First-principles data

TiMnRuSb (F$\bar{4}$3m) by r²SCAN (remark: signs depend on the cell's orientation) => piezoelectric strain constant d14 -1.8 pC/N
KCeS$_2$ (R$\bar{3}$m) by HSE => electronic contribution to the dielectric constant 4.32, refractive index n 2.08, birefringence Δn 0.252, reflectance R (hν < E$_g$) 0.123, high-frequency polarizability α$_∞$ 14.0 Å³ per formula unit